Relaxed structures from a DFT study of the reaction Si-OH + H2S → Si-SH + H2O of one molecule with one Si-OH bond in amorphous SiO2 with one OH group to six Si (modelled as Si36O75H6)

They can include metastable forms, forms that only their symmetry keeps from distorting, and reference structures, such as a clean host or a free molecule. Many lattices were held, and may come from another functional. Learned potentials proposed many of the starting structures, and made any amorphous part.

A cell of the film with the gas or its products, at a minimum along the reaction's path (8 H, 75 O, 1 S and 36 Si atoms), relaxed in r2SCAN+rVV10:
120
Lattice="12.0737 -0.1073 0.0112 -0.1102 12.2191 0.2477 0.0128 0.2441 11.6212" pbc="T T T"
O 8.062 4.982 0.126
O 5.596 4.11 0.319
O 10.489 4.066 0.337
Si 4.027 4.432 0.273
Si 11.957 3.415 0.395
O 11.791 1.854 0.742
Si 11.18 7.513 0.698
O 5.095 8.476 0.684
O 2.568 9.164 0.837
O 7.61 2.489 0.869
O 5.793 0.541 0.978
Si 7.369 0.899 1.015
Si 7.065 3.998 0.962
O 7.69 8.327 0.986
O 10.297 8.734 1.278
O 0.76 4.263 1.55
Si 3.97 9.101 1.639
O 3.411 4.251 1.755
O 3.3 0.64 1.885
H 0.046 5.908 1.89
O 10.264 12.067 1.927
O 11.773 6.708 1.984
Si 8.85 8.687 2.009
Si 11.461 0.977 2.062
O 4.461 10.568 2.105
Si 4.637 12.148 2.302
O 0.73 0.325 2.491
O 7.992 0.458 2.474
O 7.037 4.496 2.496
Si 2.036 4.018 2.564
O 8.523 10.143 2.609
O 3.732 8.176 2.939
Si 9.078 11.605 2.94
Si 2.142 0.924 2.976
O 10.874 1.943 3.227
O 1.977 2.525 3.151
O 8.888 7.58 3.191
H 0.699 7.771 3.15
O 5.308 0.272 3.526
O 1.883 5.085 3.739
O 1.158 8.39 3.75
Si 7.294 3.88 3.968
O 8.829 3.39 4.059
O 6.304 2.632 4.176
Si 2.697 8.251 4.195
O 2.47 0.231 4.384
O 9.694 11.568 4.442
Si 10.232 2.726 4.484
Si 5.71 1.259 4.736
Si 9.461 7.544 4.705
O 10.646 6.462 4.823
O 11.239 3.906 4.938
O 6.978 4.998 5.071
O 2.973 6.961 5.141
O 10.031 9.012 5.072
O 3.041 9.574 5.056
Si 2.22 5.544 5.271
O 4.377 1.551 5.61
Si 9.559 10.45 5.609
O 6.807 0.514 5.679
Si 11.32 5.317 5.738
O 8.271 7.188 5.729
O 5.485 10.392 5.71
Si 3.076 0.607 5.832
O 10.008 1.741 5.754
O 3.18 4.491 6.01
O 0.794 5.726 6.03
O 8.023 10.428 6.079
Si 7.228 6.069 6.247
Si 3.986 10.058 6.253
Si 6.664 11.203 6.453
O 1.938 1.429 6.614
O 5.83 6.763 6.644
H 2.904 3.979 6.78
O 3.411 11.464 6.836
O 10.45 10.783 6.93
O 10.525 5.251 7.146
H 0.313 10.375 7.183
O 4.185 8.877 7.336
Si 10.141 1.844 7.367
O 7.892 5.304 7.525
O 11.708 2.061 7.727
Si 5.304 7.787 7.786
O 1.033 10.47 7.823
H 6.684 2.697 7.913
O 9.272 3.087 7.917
Si 1.186 1.807 7.983
Si 9.3 4.702 8.044
O 9.541 0.507 8.066
O 6.487 11.17 8.081
O 6.652 8.58 8.242
Si 9.908 11.176 8.435
O 1.97 3.107 8.554
O 4.553 6.904 8.904
O 8.736 10.188 8.934
O 1.268 0.564 9
H 6.157 1.164 8.962
S 5.87 2.478 8.956
Si 7.125 9.95 8.969
Si 0.693 11.226 9.214
O 2.289 5.613 9.318
O 11.149 11.062 9.454
O 9.545 5.104 9.579
Si 2.039 4.096 9.825
Si 3.314 6.746 9.908
O 2.579 8.156 10.114
O 1.479 10.533 10.419
O 6.626 9.874 10.503
O 0.609 3.974 10.581
O 6.612 7.26 10.664
O 3.231 3.697 10.862
H 7.05 6.486 11.053
Si 1.75 9.113 11.115
Si 9.585 5.374 11.156
H 9.047 0.389 11.332
O 8.089 0.33 11.427
O 3.793 6.187 11.363
O 10.202 6.837 11.418
O 0.327 8.408 11.408
Si 6.511 8.609 11.532

A cell of the film with the gas or its products, at a minimum along the reaction's path (8 H, 75 O, 1 S and 36 Si atoms), relaxed in r2SCAN+rVV10:
120
Lattice="12.0737 -0.1073 0.0112 -0.1102 12.2191 0.2477 0.0128 0.2441 11.6212" pbc="T T T"
O 8.086 5.017 0.112
Si 4.053 4.454 0.245
O 5.623 4.134 0.3
O 10.518 4.103 0.295
Si 11.978 3.441 0.371
O 11.799 1.884 0.725
Si 11.189 7.551 0.684
O 5.102 8.516 0.669
O 2.578 9.213 0.824
O 7.639 2.523 0.864
Si 7.092 4.03 0.948
O 5.808 0.587 0.966
Si 7.388 0.934 1.007
O 7.696 8.369 0.975
O 10.304 8.772 1.266
O 0.773 4.293 1.529
Si 3.981 9.146 1.626
O 3.422 4.253 1.717
O 3.313 0.684 1.862
H 0.053 5.942 1.872
O 10.274 12.096 1.914
Si 11.47 1.009 2.046
O 11.783 6.742 1.967
Si 8.858 8.723 1.998
O 4.476 10.613 2.091
Si 4.651 12.192 2.29
O 0.742 0.359 2.471
O 8.004 0.491 2.468
Si 2.05 4.047 2.539
O 7.053 4.532 2.48
O 8.533 10.177 2.604
O 3.743 8.22 2.925
Si 9.091 11.639 2.933
Si 2.154 0.959 2.956
O 1.983 2.559 3.14
H 0.711 7.805 3.135
O 10.881 1.973 3.211
O 8.898 7.614 3.177
O 5.316 0.32 3.514
O 1.912 5.129 3.702
O 1.168 8.425 3.735
O 8.836 3.42 4.05
Si 7.304 3.92 3.956
O 6.307 2.678 4.168
Si 2.707 8.289 4.181
O 2.491 0.26 4.357
O 9.71 11.605 4.432
Si 10.242 2.758 4.468
Si 5.719 1.303 4.729
Si 9.469 7.582 4.691
O 10.651 6.497 4.809
O 11.252 3.941 4.909
O 6.991 5.047 5.048
O 3.049 9.61 5.045
O 2.986 6.997 5.123
O 10.044 9.049 5.057
Si 2.235 5.578 5.241
O 4.383 1.585 5.604
Si 9.569 10.484 5.597
O 6.819 0.553 5.664
O 10.029 1.778 5.743
Si 11.331 5.348 5.715
O 8.276 7.236 5.714
O 5.489 10.436 5.698
Si 3.081 0.641 5.811
O 3.19 4.514 5.97
O 0.808 5.757 5.998
O 8.03 10.465 6.059
Si 7.237 6.111 6.231
Si 3.992 10.096 6.242
Si 6.673 11.242 6.438
O 1.928 1.46 6.576
O 5.839 6.805 6.63
H 2.924 4.018 6.754
O 3.408 11.499 6.824
O 10.457 10.816 6.92
O 10.543 5.271 7.125
H 0.314 10.396 7.167
O 4.194 8.917 7.326
Si 10.149 1.884 7.356
O 7.909 5.352 7.503
O 11.715 2.101 7.727
Si 5.315 7.827 7.773
O 1.035 10.485 7.806
O 9.274 3.121 7.907
Si 1.196 1.839 7.955
Si 9.308 4.737 8.023
O 9.548 0.545 8.052
O 6.503 11.212 8.065
O 6.662 8.621 8.23
Si 9.918 11.214 8.424
O 2 3.132 8.521
H 6.746 1.499 8.597
O 4.566 6.947 8.894
O 8.747 10.228 8.927
O 1.292 0.591 8.967
S 6.029 2.547 9.035
Si 7.134 9.992 8.957
Si 0.707 11.255 9.192
O 2.309 5.642 9.299
O 11.163 11.106 9.439
O 9.559 5.149 9.554
Si 2.073 4.118 9.794
H 5.297 1.773 9.854
Si 3.329 6.777 9.895
O 2.586 8.181 10.112
O 1.497 10.567 10.396
O 6.634 9.914 10.49
O 0.655 3.981 10.567
O 6.622 7.297 10.655
O 3.291 3.717 10.806
H 7.067 6.526 11.041
Si 9.604 5.412 11.131
Si 1.761 9.152 11.104
H 9.068 0.405 11.34
O 3.808 6.21 11.347
O 8.107 0.36 11.424
O 10.216 6.876 11.399
O 0.335 8.455 11.398
Si 6.519 8.648 11.519

A cell of the film with the gas or its products, at a minimum along the reaction's path (8 H, 75 O, 1 S and 36 Si atoms), relaxed in r2SCAN+rVV10:
120
Lattice="12.0737 -0.1073 0.0112 -0.1102 12.2191 0.2477 0.0128 0.2441 11.6212" pbc="T T T"
O 7.932 5.036 0.134
Si 3.884 4.443 0.234
O 5.46 4.135 0.281
O 10.319 4.026 0.403
Si 11.836 3.509 0.5
Si 11.102 7.51 0.66
O 4.995 8.516 0.708
O 11.821 1.925 0.849
O 2.459 9.202 0.766
Si 7.17 1.004 0.948
O 7.603 8.296 0.885
O 5.579 0.693 0.987
O 7.476 2.591 0.986
Si 6.908 4.091 0.985
O 10.201 8.744 1.178
Si 3.838 9.16 1.612
O 3.254 4.257 1.713
O 0.587 4.36 1.68
O 3.117 0.692 1.915
Si 8.757 8.67 1.91
O 10.18 12.128 1.888
H -0.043 5.977 1.959
O 11.691 6.784 1.991
O 4.314 10.645 2.034
Si 11.348 1.022 2.126
O 7.841 0.418 2.33
Si 4.466 12.216 2.293
O 6.816 4.633 2.502
O 8.432 10.132 2.491
O 0.58 0.367 2.643
Si 1.922 4.078 2.602
Si 8.953 11.607 2.821
O 3.57 8.279 2.938
Si 2.009 0.987 3.048
O 8.799 7.546 3.081
O 10.698 2.017 3.21
O 1.853 2.593 3.215
H 0.56 7.856 3.156
O 5.166 0.282 3.516
O 1.842 5.162 3.76
O 1.009 8.458 3.78
Si 7.154 3.943 3.929
O 8.727 3.578 3.957
O 6.269 2.607 4.073
Si 2.553 8.341 4.211
O 9.519 11.566 4.347
O 2.407 0.306 4.438
Si 10.055 2.815 4.452
Si 9.336 7.513 4.61
Si 5.67 1.263 4.691
O 10.532 6.453 4.798
O 9.889 8.995 4.941
O 11.124 3.914 4.968
O 6.785 4.949 5.112
O 2.88 9.665 5.079
O 2.853 7.064 5.173
Si 2.138 5.629 5.295
Si 9.41 10.422 5.49
O 6.768 0.493 5.602
O 4.381 1.593 5.625
O 8.131 7.152 5.615
O 9.705 1.811 5.668
Si 11.214 5.337 5.747
O 5.33 10.441 5.678
Si 3.051 0.692 5.863
O 0.689 5.762 6.019
O 7.885 10.37 5.996
O 3.135 4.635 6.072
Si 7.104 6.064 6.229
H 2.875 3.737 6.313
Si 3.85 10.116 6.269
Si 6.561 11.193 6.398
O 1.998 1.654 6.606
O 5.712 6.779 6.602
O 10.327 10.727 6.801
O 3.298 11.53 6.884
H 0.233 10.17 7.045
O 10.434 5.278 7.165
Si 9.98 1.829 7.27
O 4.071 8.914 7.325
O 11.589 1.954 7.435
O 7.812 5.34 7.509
Si 5.174 7.791 7.745
O 0.916 10.238 7.727
O 9.397 0.452 7.909
Si 1.031 1.805 7.895
O 9.193 3.084 7.907
Si 9.202 4.698 8.043
O 6.387 11.154 8.021
O 6.534 8.556 8.205
Si 9.772 11.128 8.291
O 1.169 0.444 8.739
O 1.642 3.068 8.675
O 4.417 6.885 8.839
O 8.625 10.139 8.843
Si 7.007 9.933 8.913
Si 0.59 11.118 9.043
O 2.149 5.615 9.273
O 11.038 11.036 9.298
O 9.414 5.062 9.597
Si 1.862 4.128 9.846
H 10.901 0.48 9.917
Si 3.186 6.738 9.851
O 10.796 1.42 10.139
O 2.488 8.169 10.05
O 1.339 10.511 10.317
O 6.491 9.85 10.444
H 9.019 1.141 10.71
O 0.494 4.153 10.716
O 6.392 7.233 10.651
S 7.857 0.43 10.777
O 3.109 3.703 10.815
H 11.275 1.52 10.978
H 6.917 6.494 10.998
Si 1.649 9.114 11.047
Si 9.466 5.349 11.171
O 3.643 6.196 11.322
O 10.147 6.786 11.411
O 0.246 8.38 11.353
Si 6.371 8.601 11.493

A cell of the film after the reaction, with the volatile product taken out (6 H, 74 O, 1 S and 36 Si atoms), relaxed in r2SCAN+rVV10:
117
Lattice="12.0737 -0.1073 0.0112 -0.1102 12.2191 0.2477 0.0128 0.2441 11.6212" pbc="T T T"
O 7.946 5.034 0.123
Si 3.903 4.466 0.237
O 10.36 4.078 0.317
O 5.48 4.158 0.285
Si 11.825 3.419 0.369
O 11.646 1.856 0.7
Si 11.074 7.529 0.667
O 4.995 8.511 0.686
O 2.459 9.187 0.787
O 7.596 8.33 0.916
O 5.662 0.596 0.959
Si 7.233 0.988 0.992
O 7.474 2.582 0.975
Si 6.929 4.092 0.983
O 10.192 8.748 1.25
O 0.632 4.256 1.526
Si 3.848 9.139 1.611
O 3.286 4.278 1.719
O 3.179 0.704 1.857
H 11.999 5.811 1.88
O 10.18 12.041 1.925
Si 11.335 0.989 2.034
O 11.663 6.722 1.953
Si 8.738 8.689 1.962
O 4.322 10.617 2.061
Si 4.506 12.191 2.275
O 7.882 0.454 2.401
O 0.622 0.381 2.478
Si 1.913 4.053 2.534
O 6.868 4.614 2.508
O 8.394 10.138 2.568
O 3.598 8.231 2.921
Si 8.961 11.598 2.891
Si 2.031 0.976 2.96
O 8.768 7.57 3.135
H 0.569 7.799 3.122
O 10.732 1.967 3.182
O 1.881 2.576 3.17
O 5.179 0.294 3.502
O 1.739 5.147 3.681
O 1.02 8.425 3.72
Si 7.155 3.918 3.944
O 8.694 3.432 3.989
O 6.18 2.649 4.109
Si 2.557 8.297 4.173
O 2.374 0.261 4.353
Si 10.088 2.757 4.432
O 9.533 11.581 4.411
Si 5.603 1.283 4.703
Si 9.33 7.546 4.655
O 10.527 6.48 4.799
O 11.105 3.927 4.891
O 9.885 9.021 5.01
O 2.888 9.617 5.043
O 6.84 4.977 5.097
O 2.836 7.006 5.118
Si 2.099 5.581 5.217
O 6.701 0.532 5.635
O 4.277 1.579 5.598
Si 9.409 10.45 5.564
O 9.852 1.782 5.706
Si 11.197 5.327 5.708
O 8.136 7.187 5.673
O 5.329 10.44 5.682
Si 2.964 0.641 5.804
O 3.116 4.565 5.936
O 0.677 5.717 5.994
O 7.874 10.422 6.038
Si 7.1 6.083 6.236
Si 3.839 10.093 6.238
H 2.838 3.716 6.3
Si 6.531 11.223 6.419
O 1.842 1.525 6.548
O 5.701 6.786 6.609
O 3.259 11.5 6.83
O 10.316 10.768 6.876
O 10.407 5.252 7.119
H 0.184 10.286 7.135
Si 10.007 1.864 7.317
O 4.051 8.903 7.309
O 7.78 5.352 7.522
O 11.58 2.088 7.66
Si 5.166 7.804 7.751
O 0.904 10.388 7.774
Si 1.054 1.824 7.926
O 9.143 3.097 7.902
O 9.44 0.507 7.998
Si 9.178 4.713 8.024
O 6.353 11.184 8.043
O 6.515 8.59 8.212
Si 9.784 11.17 8.381
O 1.84 3.081 8.565
O 1.139 0.53 8.871
O 4.414 6.911 8.859
Si 6.992 9.964 8.925
O 8.604 10.187 8.874
Si 0.566 11.194 9.138
O 2.149 5.624 9.29
O 11.028 11.039 9.392
O 9.419 5.105 9.564
Si 1.913 4.105 9.798
Si 3.178 6.759 9.864
O 2.454 8.176 10.063
O 1.36 10.549 10.366
O 6.493 9.888 10.464
O 0.488 3.99 10.565
O 6.448 7.269 10.636
O 3.126 3.721 10.823
S 8.093 0.415 10.875
H 9.225 1.131 11.002
H 6.929 6.512 11.005
Si 9.468 5.395 11.137
Si 1.635 9.134 11.07
O 3.657 6.218 11.328
O 10.101 6.852 11.383
O 0.219 8.425 11.377
Si 6.388 8.624 11.497

A cell of the film after the reaction, with the volatile product taken out (6 H, 74 O, 1 S and 36 Si atoms), relaxed in r2SCAN+rVV10:
117
Lattice="12.0737 -0.1073 0.0112 -0.1102 12.2191 0.2477 0.0128 0.2441 11.6212" pbc="T T T"
O 7.967 5.032 0.128
Si 3.92 4.451 0.224
O 10.383 4.068 0.297
O 5.499 4.156 0.27
Si 11.847 3.41 0.365
O 11.669 1.851 0.712
Si 11.085 7.525 0.68
O 5 8.484 0.668
O 2.481 9.214 0.781
O 7.604 8.332 0.902
O 5.654 0.62 0.958
Si 7.23 0.988 0.991
O 7.49 2.58 0.97
Si 6.943 4.089 0.979
O 10.197 8.738 1.265
O 0.65 4.261 1.517
Si 3.871 9.136 1.6
O 3.302 4.245 1.701
O 3.162 0.649 1.845
H 12.015 5.801 1.876
O 10.167 12.05 1.916
Si 11.336 0.982 2.04
O 11.668 6.707 1.962
Si 8.734 8.689 1.96
O 4.379 10.603 2.048
Si 4.51 12.183 2.27
O 7.87 0.451 2.402
O 0.607 0.35 2.489
Si 1.931 4.03 2.526
O 6.869 4.607 2.504
O 8.391 10.139 2.563
O 3.611 8.228 2.907
Si 8.954 11.6 2.887
Si 2.024 0.943 2.953
O 1.877 2.546 3.135
O 8.745 7.574 3.137
H 0.573 7.789 3.113
O 10.737 1.964 3.184
O 5.168 0.301 3.498
O 1.782 5.112 3.686
O 1.03 8.425 3.697
Si 7.153 3.914 3.942
O 8.69 3.422 3.988
O 6.172 2.652 4.115
Si 2.565 8.292 4.155
O 2.375 0.248 4.352
Si 10.089 2.755 4.431
O 9.534 11.583 4.404
Si 5.591 1.284 4.704
Si 9.313 7.552 4.654
O 10.503 6.479 4.79
O 11.102 3.931 4.883
O 9.882 9.023 5.005
O 2.896 9.609 5.028
O 6.846 4.982 5.09
O 2.839 6.997 5.095
Si 2.094 5.577 5.222
O 6.695 0.529 5.627
O 4.269 1.571 5.603
Si 9.413 10.454 5.559
O 9.858 1.784 5.709
Si 11.184 5.333 5.696
O 8.124 7.2 5.679
O 5.339 10.424 5.668
Si 2.96 0.63 5.804
O 3.056 4.539 5.981
O 0.662 5.745 5.972
O 7.879 10.427 6.036
Si 7.096 6.084 6.234
Si 3.848 10.084 6.223
Si 6.53 11.221 6.409
O 1.812 1.465 6.56
O 5.691 6.773 6.609
H 2.738 3.98 6.701
O 3.277 11.488 6.82
O 10.319 10.772 6.873
O 10.403 5.253 7.112
H 0.185 10.355 7.13
Si 10.007 1.869 7.32
O 4.049 8.895 7.297
O 7.777 5.352 7.52
O 11.578 2.103 7.67
Si 5.165 7.801 7.745
O 0.906 10.457 7.767
Si 1.049 1.825 7.929
O 9.139 3.1 7.903
O 9.441 0.51 7.997
Si 9.177 4.716 8.02
O 6.348 11.181 8.033
O 6.517 8.587 8.197
Si 9.782 11.173 8.378
O 1.856 3.107 8.516
O 1.12 0.566 8.925
O 4.416 6.917 8.864
Si 6.99 9.962 8.912
O 8.602 10.189 8.866
Si 0.561 11.222 9.152
O 2.156 5.624 9.285
O 11.022 11.044 9.395
O 9.423 5.115 9.558
Si 1.931 4.1 9.784
Si 3.181 6.76 9.869
O 2.454 8.173 10.074
O 6.488 9.879 10.449
O 1.358 10.55 10.363
O 0.514 3.958 10.558
O 6.473 7.259 10.62
O 3.155 3.711 10.792
S 8.083 0.399 10.879
H 9.238 1.073 11.028
H 6.953 6.506 10.996
Si 9.485 5.393 11.133
Si 1.643 9.143 11.077
O 3.659 6.205 11.327
O 10.122 6.848 11.384
O 0.232 8.433 11.402
Si 6.396 8.614 11.481

A cell of the film after the gas was taken out (6 H, 75 O and 36 Si atoms), relaxed in r2SCAN+rVV10:
117
Lattice="12.0737 -0.1073 0.0112 -0.1102 12.2191 0.2477 0.0128 0.2441 11.6212" pbc="T T T"
O 8.086 4.983 0.139
O 5.628 4.088 0.286
O 10.524 4.083 0.309
Si 4.055 4.405 0.253
Si 11.978 3.409 0.382
O 11.784 1.857 0.749
Si 11.183 7.525 0.709
O 5.099 8.469 0.691
O 2.578 9.179 0.835
O 7.634 2.486 0.863
O 5.794 0.563 0.992
Si 7.374 0.898 1.03
Si 7.086 3.993 0.965
O 7.697 8.346 0.982
O 10.303 8.745 1.296
O 0.788 4.261 1.529
Si 3.979 9.109 1.641
O 3.438 4.206 1.732
O 3.288 0.63 1.867
H 0.054 5.91 1.883
O 10.253 12.071 1.934
O 11.774 6.705 1.988
Si 8.85 8.698 2.015
Si 11.452 0.981 2.069
O 4.478 10.574 2.104
Si 4.633 12.156 2.302
O 0.72 0.324 2.494
O 7.986 0.464 2.495
Si 2.058 4.007 2.546
O 7.028 4.488 2.497
O 8.519 10.15 2.624
O 3.735 8.184 2.94
Si 2.138 0.917 2.966
Si 9.074 11.612 2.956
O 1.979 2.519 3.146
H 0.699 7.764 3.148
O 10.864 1.942 3.236
O 8.881 7.587 3.192
O 5.281 0.289 3.532
O 1.915 5.083 3.713
O 1.158 8.384 3.746
Si 7.278 3.88 3.976
O 8.806 3.37 4.068
O 6.27 2.647 4.188
Si 2.697 8.251 4.193
O 2.479 0.223 4.369
Si 10.218 2.724 4.492
O 9.693 11.578 4.455
Si 5.695 1.266 4.747
Si 9.453 7.556 4.707
O 10.637 6.473 4.823
O 11.222 3.916 4.924
O 6.976 5.012 5.066
O 2.977 6.958 5.134
O 10.026 9.022 5.075
O 3.033 9.571 5.059
Si 2.223 5.541 5.252
O 4.367 1.541 5.639
Si 9.55 10.456 5.618
O 6.803 0.517 5.669
Si 11.313 5.322 5.728
O 8.262 7.203 5.729
O 5.467 10.405 5.712
Si 3.059 0.598 5.827
O 10.01 1.753 5.773
O 3.167 4.483 6.006
O 0.792 5.723 6
O 8.01 10.433 6.075
Si 7.224 6.079 6.247
Si 3.974 10.058 6.257
Si 6.653 11.21 6.454
O 1.905 1.421 6.585
O 5.825 6.77 6.645
H 2.857 3.976 6.767
O 3.38 11.457 6.841
O 10.437 10.787 6.941
O 10.531 5.251 7.142
H 0.288 10.35 7.181
O 4.177 8.878 7.341
Si 10.138 1.86 7.386
O 7.897 5.321 7.521
O 11.706 2.09 7.744
Si 5.303 7.794 7.789
O 1.013 10.435 7.817
O 9.267 3.098 7.943
Si 1.179 1.8 7.968
Si 9.3 4.714 8.043
O 9.556 0.518 8.088
O 6.474 11.176 8.077
O 6.648 8.588 8.246
Si 9.903 11.182 8.448
O 2.002 3.084 8.533
O 4.558 6.908 8.91
O 8.723 10.204 8.945
O 1.263 0.547 8.972
Si 7.111 9.966 8.971
Si 0.689 11.208 9.203
O 2.304 5.596 9.312
O 11.148 11.049 9.462
O 9.545 5.134 9.574
Si 2.068 4.072 9.808
Si 3.321 6.733 9.911
O 2.575 8.135 10.13
O 1.492 10.525 10.403
O 6.612 9.879 10.504
O 0.646 3.931 10.571
O 6.622 7.26 10.672
O 3.28 3.673 10.823
H 7.071 6.496 11.067
Si 1.757 9.114 11.118
Si 9.601 5.391 11.152
O 8.091 0.319 11.45
H 9.053 0.346 11.375
O 3.806 6.163 11.361
O 10.204 6.857 11.423
O 0.331 8.423 11.423
Si 6.513 8.614 11.532

A cell of the film with the gas or its products, at a minimum along the reaction's path (8 H, 75 O, 1 S and 36 Si atoms), relaxed in r2SCAN+rVV10:
120
Lattice="11.7475 0.0264 -0.0917 0.0264 11.8436 -0.0586 -0.0916 -0.0584 12.0127" pbc="T T T"
Si 2.762 6.451 0.188
Si 5.535 10.469 0.205
O 9.052 10.763 0.368
Si 9.924 7.434 0.452
O 2.015 5.106 0.64
O 9.538 5.884 0.603
O 1.889 7.769 0.56
O 0.467 9.967 0.573
Si 9.442 0.437 0.771
Si 9.997 4.362 0.918
O 4.224 6.691 0.851
O 11.055 0.454 0.976
O 4.876 9.307 1.108
O 5.975 11.761 1.071
Si 2.652 1.576 1.225
O 1.903 0.164 1.446
Si 0.504 11.27 1.518
O 11.424 4.403 1.652
O 1.727 2.764 1.778
O 8.876 3.623 1.835
Si 1.281 4.307 1.829
Si 4.722 7.874 1.839
O 10.361 8.077 1.861
O 4.05 1.549 2.034
O 8.821 0.981 2.172
O 6.583 2.252 2.249
Si 5.547 1.01 2.262
O 6.156 7.489 2.491
Si 8.158 2.397 2.632
O 3.574 8.017 2.978
O 7.455 9.796 2.953
O 0.338 10.822 3.063
O 1.754 5.034 3.185
H 6.934 10.579 3.195
Si 10.112 7.784 3.423
Si 7.129 8.315 3.501
O 5.654 0.181 3.667
O 8.534 7.547 3.688
O 10.914 6.45 3.823
O 8.301 2.596 4.245
Si 3.225 8.779 4.346
O 10.707 9.022 4.259
S 11.261 1.939 4.427
Si 0.289 9.906 4.389
O 4.04 10.158 4.387
H 10.376 0.933 4.478
O 1.636 8.989 4.498
H 0.568 1.093 4.593
O 2.27 2.984 4.691
Si 1.922 4.568 4.718
O 6.963 4.699 4.82
Si 4.742 11.532 4.839
O 6.386 8.372 4.936
O 4.959 2.711 4.995
H 5.372 3.59 5.006
O 3.48 0.681 5.2
O 9.659 4.615 5.158
Si 10.885 5.642 5.224
Si 8.26 3.839 5.3
O 3.192 5.259 5.428
H 6.665 5.453 5.362
Si 3.491 2.275 5.482
O 0.539 4.849 5.503
H 3.269 6.223 5.551
O 3.844 7.857 5.566
O 0.138 10.85 5.687
Si 5.395 7.913 6.107
O 5.708 11.31 6.114
O 10.652 6.73 6.394
H 11.34 2.655 6.584
O 5.879 6.445 6.604
O 8.124 3.486 6.891
O 3.134 2.496 7.051
O 5.482 8.964 7.307
Si -0.01 10.73 7.298
Si 6.101 10.459 7.436
O 11.293 2.875 7.537
O 5.057 4.138 7.578
O 10.275 10.239 7.638
O 7.695 10.308 7.569
O 1.093 9.653 7.745
Si 10.094 6.784 7.909
O 0.269 0.316 8.012
Si 5.7 5.562 7.973
O 8.944 7.959 7.991
Si 3.649 3.566 8.126
Si 8.346 4.238 8.325
O 9.56 5.301 8.287
O 2.296 7.42 8.323
Si 8.956 9.57 8.268
O 2.644 4.821 8.37
Si 0.002 1.747 8.709
O 7.094 5.225 8.667
O 5.458 11.154 8.746
O 4.689 6.386 8.917
O 11.32 7.166 8.871
Si 1.945 8.899 8.863
Si 3.069 6.22 9.054
O 3.375 9.617 9.052
O 3.042 0.34 9.413
O 1.301 2.235 9.543
O 8.48 3.131 9.5
O 3.855 2.832 9.554
Si 4.076 10.956 9.574
O 10.596 1.604 9.738
H 11.16 7.236 9.831
O 8.891 9.854 9.864
Si 2.744 1.776 10.081
O 1.201 8.96 10.295
Si 9.484 2.417 10.557
O 2.761 6.276 10.615
O 4.332 10.881 11.159
Si 8.285 9.664 11.349
O 6.691 9.86 11.361
O 10.108 3.567 11.508
O 11.12 7.658 11.495
O 8.817 1.332 11.572
O 2.842 1.74 11.675
O 8.569 8.15 11.846
Si 0.705 8.58 11.769

A cell of the film with the gas or its products, at a minimum along the reaction's path (8 H, 75 O, 1 S and 36 Si atoms), relaxed in r2SCAN+rVV10:
120
Lattice="11.7475 0.0264 -0.0917 0.0264 11.8436 -0.0586 -0.0916 -0.0584 12.0127" pbc="T T T"
O 8.71 8.274 -0.105
Si 2.786 6.499 0.177
Si 5.606 10.506 0.214
Si 9.992 7.476 0.436
O 9.149 10.817 0.411
O 9.608 5.923 0.492
O 1.944 7.844 0.522
O 0.507 10.028 0.552
Si 9.523 0.51 0.729
O 2.008 5.18 0.657
Si 10.021 4.397 0.822
O 4.257 6.696 0.828
O 11.139 0.547 0.921
O 4.969 9.285 1.045
O 5.978 11.793 1.107
Si 2.712 1.604 1.218
O 1.975 0.185 1.437
Si 0.555 11.334 1.491
O 11.423 4.389 1.608
O 1.744 2.784 1.714
O 8.861 3.715 1.731
Si 1.281 4.318 1.801
Si 4.805 7.873 1.802
O 10.474 8.034 1.864
O 8.916 1.102 2.113
O 4.083 1.615 2.062
O 6.616 2.302 2.186
Si 5.581 1.059 2.282
O 6.237 7.449 2.443
Si 8.182 2.489 2.553
O 7.413 9.736 2.833
O 3.662 8.054 2.94
O 0.325 10.921 3.037
O 1.719 4.989 3.197
Si 10.223 7.779 3.431
H 7.872 10.405 3.388
Si 7.212 8.264 3.459
O 5.699 0.343 3.727
O 8.644 7.539 3.702
O 11.041 6.461 3.865
O 8.338 2.695 4.16
O 10.823 9.039 4.232
H 9.66 0.327 4.266
Si 3.322 8.832 4.302
O 1.742 9.114 4.422
Si 0.365 9.987 4.355
O 4.198 10.173 4.369
O 2.261 2.903 4.683
Si 1.927 4.489 4.707
O 7.007 4.79 4.769
O 6.472 8.311 4.9
Si 4.855 11.556 4.864
H 7.913 0.592 5.057
O 4.942 2.744 5.055
H 5.259 3.657 5.056
O 9.695 4.651 5.147
S 8.906 11.511 5.076
Si 10.945 5.634 5.247
O 3.561 0.638 5.32
Si 8.279 3.903 5.251
H 6.686 5.505 5.348
O 3.191 5.214 5.399
Si 3.483 2.238 5.518
O 0.551 4.737 5.544
H 3.28 6.182 5.477
O 3.893 7.869 5.516
O 0.191 10.907 5.664
Si 5.444 7.917 6.062
O 5.857 11.316 6.117
O 10.761 6.711 6.433
O 5.884 6.447 6.588
O 8.112 3.518 6.833
H 0.246 3.392 7.027
O 3.08 2.534 7.068
O 5.542 8.972 7.26
Si 0.069 10.78 7.275
Si 6.194 10.445 7.445
O 11.394 2.954 7.535
O 5.052 4.158 7.559
O 7.778 10.262 7.641
O 1.204 9.719 7.698
O 10.393 10.24 7.687
Si 10.186 6.75 7.946
O 0.35 0.369 7.979
Si 5.705 5.576 7.96
Si 3.648 3.599 8.123
O 9.084 7.961 8.064
Si 8.342 4.247 8.278
O 9.575 5.283 8.254
O 2.337 7.463 8.306
Si 9.076 9.575 8.323
O 2.639 4.853 8.359
O 7.104 5.242 8.641
Si 0.078 1.791 8.681
O 5.536 11.152 8.738
Si 2.013 8.951 8.838
O 4.702 6.393 8.916
O 11.43 7.02 8.921
Si 3.079 6.251 9.045
O 3.455 9.63 9.063
O 3.132 0.364 9.395
O 8.463 3.131 9.445
O 3.885 2.876 9.549
O 10.596 1.636 9.618
O 1.348 2.226 9.586
Si 4.158 10.974 9.573
H 11.255 7.181 9.868
O 9.021 9.882 9.915
Si 2.813 1.784 10.084
O 1.229 9.029 10.251
Si 9.504 2.435 10.474
O 2.762 6.296 10.604
O 4.407 10.91 11.156
O 10.139 3.585 11.422
Si 8.371 9.726 11.386
O 6.787 9.965 11.361
O 8.869 1.341 11.499
O 11.166 7.736 11.465
O 2.943 1.745 11.673
Si 0.754 8.651 11.733
